{"compound": "interstitial O in amorphous In-Ga-Zn-O with an In:Ga:Zn atomic ratio of 3:2:1", "system": "charge -2, as an oxide ion, with O bonded to Ga at 1.87 Å, Ga at 1.99 Å, In at 2.19 Å", "method": "r2SCAN", "remark": "a learned potential made the glass", "highest harmonic wavenumber of the defect's atoms, with the host held [cm-1]": 587, "Bader charge of that O [e]": -1.32}
{"compound": "a single In adatom at an A step (with a square microfacet) of Co(0001)", "method": "RPBE", "energy at the step's foot relative to the terrace [eV]": -0.408}
{"compound": "amorphous mixed oxide of indium, gallium and zinc in the atomic proportions 1:1:2", "system": "O atom (neighbours Ga at 1.90 Å (which has 4 O), Zn at 2.20 Å (4 O), In at 2.24 Å (6 O), In at 2.25 Å (5 O)), sample 7, generated by quenching, no defect introduced, smeared by 1 eV, energy axis anchored to the peak position measured for ZnO", "method": "LAK with a full core hole on r²SCAN geometries", "remark": "not checked against measurements; a learned potential made the glass", "peak cross-section of the O K-edge absorption (1st of 3 peaks) [Mb]": 1.49, "peak cross-section of the O K-edge absorption (2nd of 3 peaks) [Mb]": 0.65, "peak cross-section of the O K-edge absorption (3rd of 3 peaks) [Mb]": 0.49}
{"compound": "amorphous In-Zn oxide (In:Zn = 1:2)", "system": "O atom (bonded to 2 In and 2 Zn; 3.19 Å from the defect) at interstitial H (charge -1; as a hydroxyl; nearest metals Zn at 2.5 Å, In at 2.8 Å, Zn at 2.9 Å, Zn at 3.1 Å and In at 3.1 Å)", "method": "LAK on r²SCAN geometries", "remark": "such values missed their lab check; a learned potential made the glass; it may ionize in a larger cell; metals trap two of the electrons, and in HSE06 such forms are almost never as stable as charge +1", "quadrupole coupling C_Q of ¹⁷O [MHz]": 2.14}
{"compound": "iridium(ethylcyclopentadienyl)(cyclo-CCH2CH2CHCHCH2CH2CH) adsorbate on the Ir(100) surface", "method": "optB88-vdW//rev-vdW-DF2", "remark": "the same calculation in rev-vdW-DF2 missed its lab check; an adsorbate's ring lies on the surface, and has nearly left its metal", "formation energy (against Ir(s), CH4(g) and H2(g)) [eV]": 10.88}
{"compound": "GaN", "system": "defect pair of Ga-site Be and Ga-site Zn, total magnetization (μB): 1 for q = -1, 0 for q = -2", "method": "r2SCAN", "remark": "the pair isn't bound at some charges; from an extrapolated curve; such values missed their lab check", "relaxation energy (charge -1, from the geometry of charge -2) [eV]": 0.24, "Huang Rhys factor (charge -1, from the geometry of charge -2)": 4.9}
{"compound": "gas-phase protonolysis TS for AlH(CH3)I + HI → AlHI2 + CH4", "system": "on the singlet potential energy surface", "method": "ωB97X-D3(BJ)", "Al-C distance (breaking bond) [Å]": 2.02, "Al-C Mayer bond order (breaking bond)": 0.88, "H-I distance (breaking bond) [Å]": 1.76, "H-I Mayer bond order (breaking bond)": 0.64, "Al-I distance (forming bond) [Å]": 2.77, "Al-I Mayer bond order (forming bond)": 0.50}
{"compound": "the reaction CH3CH2OH* → CH3CHOH* + H* on Mo(110) precovered with 1.7 PhEt per nm²", "system": "1.75 nm² cell, PhEt: ethylbenzene", "method": "RPBE//rev-vdW-DF2", "remark": "the search may have missed a lower arrangement of the layer; the reactant is unbound in this method, so this means little", "activation barrier from the adsorbed reactant [eV]": 1.11}
{"compound": "hexagonal La2O3", "system": "defect pair of O-site N and O-site N, charge -1, spin 1/2, on the O site with 6 La at a mean 2.73 Å and the O site with 4 La at a mean 2.39 Å, about Cs symmetry, nucleus: O with 4 La at 2.37 to 2.45 Å, 3.07 Å from the atom with the most spin", "method": "DD-PBE0 on HSE06 geometries", "remark": "this charge is never the stable one", "isotropic ¹⁷O hyperfine coupling a [MHz]": -3.11, "axial ¹⁷O hyperfine coupling b (A∥ = a + 2b) [MHz]": -3.11, "quadrupole coupling eQVzz/h of ¹⁷O [MHz]": -0.55, "net spin on the atom (in its Voronoi cell) [electrons]": 0.020}
{"compound": "free-standing (110)-cut slab of CaF₂-type CeO2 (Fm-3m) containing 8 cation planes", "system": "ε_xx = ε_yy = +2%, clean slab", "method": "HSE06 on r²SCAN+rVV10 geometries", "remark": "this method missed its lab check; the k-mesh can miss a band edge", "ionisation energy (from the bulk band edge, mean of both faces) [eV]": 6.13}
{"compound": "gas-phase proton-transfer reaction YCl3 + HCOOH → Y(HCOO)Cl2 + HCl", "method": "transition-state theory with Eckart tunneling on r²SCAN-D4//ωB97X-D3(BJ)", "remark": "the same calculation in ωB97M-V missed its lab check on rates; in ωB97M-V at 300 °C it's limited by collisions, so only an upper bound; overstated, as the saddle lies below the reactants", "log10 of the rate constant in cm³ molecule⁻¹ s⁻¹ (100 °C, high-pressure limit)": -9.4, "log10 of the rate constant in cm³ molecule⁻¹ s⁻¹ (200 °C, high-pressure limit)": -9.4, "log10 of the rate constant in cm³ molecule⁻¹ s⁻¹ (300 °C, high-pressure limit)": -9.3, "log10 of the rate constant in cm³ molecule⁻¹ s⁻¹ (400 °C, high-pressure limit)": -9.3}
{"compound": "reaction Ti(CH3)2Cp2(g) + 16 SiH2I2(g) → TiSi2(s) + 2 SiI4(g) + 12 SiI2(g) + 12 CH4(g)", "method": "r²SCAN+rVV10//rev-vdW-DF2", "remark": "this method missed its lab check, putting depositions too far uphill", "electronic reaction energy [eV]": 4.38, "reaction free energy with each gas at 1 bar (200 °C) [eV]": -0.30, "reaction free energy with each gas at 1 bar (300 °C) [eV]": -1.57, "reaction free energy with each gas at 1 bar (400 °C) [eV]": -2.81}
{"compound": "one Mg adatom at the A step of Al(111), the step with a square microfacet", "method": "transition-state theory on RPBE with r²SCAN+rVV10's prefactor", "remark": "the same calculation in r2SCAN+rVV10 missed its lab check on barriers; the prefactor is assumed, and may be tenfold off; only a scale, as the barrier is under 3 kT", "rate per path of descending the step by exchange (250 °C) [s⁻¹]": 1.7e+11, "rate per path of descending the step by exchange (400 °C) [s⁻¹]": 2.8e+11}
{"compound": "InP", "system": "defect pair of P-site C and P-site C, charge state +2", "method": "r2SCAN", "remark": "leaves out electrons in basins with no nucleus", "Bader charge of In (one atom 1.9 Å from the defect's centre) [e]": 0.59, "Bader charge of In (mean over 2 atoms 3.0 Å from the defect's centre) [e]": 0.91, "Bader charge of P (mean over 2 atoms 3.5 Å from the defect's centre) [e]": -0.82, "Bader charge of P (mean over 2 atoms 3.6 Å from the defect's centre) [e]": -0.80, "Bader charge of In (mean over 2 atoms 3.9 Å from the defect's centre) [e]": 0.74, "Bader charge of In (one atom 4.0 Å from the defect's centre) [e]": 0.92}
{"compound": "4H-SiC", "system": "defect pair of Si-site B and Si-site Mg, 4H polytype, charge -2, spin 1/2, on the quasi-cubic site of Si and the quasi-cubic site of Si, about C1 symmetry, nucleus: B with 4 C at 1.67 to 1.78 Å, part of the defect, 1.67 Å from the atom with the most spin", "method": "HSE06", "remark": "in a test radical the isotropic part was over 25% off the all-electron value", "isotropic ¹¹B hyperfine coupling a [MHz]": -21.0, "axial ¹¹B hyperfine coupling b (A∥ = a + 2b) [MHz]": 1.33}
{"compound": "initially clean W(110) with 7.1 F atoms added per nm²", "system": "recoil ejection of W from the surface, kick along the outward normal to the W atom, which has 10 W-W and 2 W-F bonds to the surface and lies 1.55 Å below the highest atom, 0.85 nm² cell at 0 K, one trajectory after a recoil of 11.98 eV, the departing fragment being the kicked atoms with any ligands that hung on them, less any that have broken away", "method": "r²SCAN molecular dynamics", "force pulling the departing fragment back (at 15.68 fs) [eV/Å]": 6.29, "force pulling the departing fragment back (at 33.09 fs) [eV/Å]": 4.04, "force pulling the departing fragment back (at 51.88 fs) [eV/Å]": 2.30, "force pulling the departing fragment back (at 74.77 fs) [eV/Å]": 2.85, "force pulling the departing fragment back (at 97.65 fs) [eV/Å]": 2.18, "force pulling the departing fragment back (at 127.07 fs) [eV/Å]": 2.35}
{"compound": "amorphous solid Mo45Si30O25", "system": "melt-quenched, static structure", "method": "LDA + Kubo-Greenwood on PBEsol geometries", "remark": "the same calculation in r2SCAN missed its lab check on glasses; its elements have begun to separate, so it may depend on the cell's size; a learned potential made the glass", "residual resistivity [μΩ cm]": 275}
{"compound": "aqueous [Co(C2H5O7P2)(H2O)3]", "system": "octahedral, quintet, ligand bound by 1 alcohol O and 2 phosphoryl O, protonated at phosphoryl O ×2; ligand, in any protonation state: 1-hydroxyethane-1,1-diphosphonate", "method": "B3LYP-D4/C-PCM with no outer waters", "remark": "a ligand is largely a radical, so the oxidation state is only formal", "bond length from Co to the ligand's alcohol O [Å]": 2.074, "shortest bond length from Co to the ligand's phosphoryl O [Å]": 2.090, "longest bond length from Co to the ligand's phosphoryl O [Å]": 2.097, "shortest bond length from Co to water [Å]": 2.112, "longest bond length from Co to water [Å]": 2.117}
{"compound": "alpha-quartz SiO2", "system": "defect pair of Si-site Mg and an O vacancy, spin-polarized, total moment 0 μB at charge state +2 and 1 μB at charge state +1, not the lowest-energy structure but a metastable one at charge state +1", "method": "DD-r²SCAN", "remark": "it has rearranged away from the named sites; an unsure charge correction", "transition level above valence band (+2/+1) [eV]": 3.18, "transition level below conduction band (+2/+1) [eV]": 7.40}
{"compound": "rhombohedral BaTiO3", "space_group": "R3m", "system": "Se on O's site", "method": "r2SCAN", "distance from the Se atom to its nearest neighbour, O (charge +4) [Å]": 1.79, "displacement of the Se atom from the lattice site (charge +4) [Å]": 0.96, "distance from the Se atom to its nearest neighbour, O (charge +2) [Å]": 1.89, "displacement of the Se atom from the lattice site (charge +2) [Å]": 0.25, "distance from the Se atom to its nearest neighbour, Ti (charge 0) [Å]": 2.33, "displacement of the Se atom from the lattice site (charge 0) [Å]": 0.08}
{"compound": "MgO", "space_group": "Fm-3m", "system": "Ga on Mg's site next to a vacancy of O, charge +1, atom: O with 5 Mg at 2.09 to 2.12 Å and 1 Ga at 2.13 Å, 2.1 Å from the defect", "method": "PBEsol ΔSCF on r²SCAN geometries", "remark": "such values missed their lab check", "core-level O 1s binding-energy shift (relative to the perfect crystal) [eV]": 0.31}
{"compound": "porous OSG (SiCOH) network of composition Si27C18O45H54 with three Si atoms for every two methyl groups", "system": "reaction Si-CH3 + HBr → Si-Br + CH4 of one molecule with one Si-CH3 bond, at one 1.84 Å bond picked for a low product, with the attacked Si bonded to 3 O and 1 C, and the leaving C to 3 H and 1 Si at angles of 110°, 111° and 111° to the bond, in the product", "method": "r²SCAN+rVV10", "remark": "the glass is a bond-switching model", "Bader charge of the attacked Si [e]": 3.15, "Bader charge of the molecule's Br [e]": -0.73}
{"compound": "acidic Ti–N hydrolysis of TiF3-NH2 (oxidized Ti nitride surface cluster) with H3O⁺(aq)", "system": "3 extra explicit H2O, [etchant] = 1 M, hydrolysis pathway", "method": "LC-ωPBE-D3(BJ)/SMD//B3LYP-D4", "remark": "this method missed its lab check; the change with temperature is unreliable; the metal has fewer neighbors than in many solids, so may react far more easily than its film; the metal may hold too few waters; ωB97M-V's barriers on metals are below measured ones", "log10 of the Eyring rate per bond in s⁻¹ (80 °C, 1 mol/L of etchant)": 2.8, "log10 of the Eyring rate per bond in s⁻¹ (160 °C, 1 mol/L of etchant)": 4.9}
{"compound": "titanium-doped GeO2 in the rutile (P42/mnm) structure (Ti on 6.25% of Ge sites, 2.2×10²¹ Ti atoms per cm³)", "system": "periodic neutral impurities, r2SCAN lattice of the undoped host, spin-orbit coupling neglected", "method": "TASK on r²SCAN geometries", "remark": "the same calculation in HSE06 missed its lab check; other states lie between the host-like edges", "computed change in the band gap on doping (between the host-like band edges) [eV]": 0.279}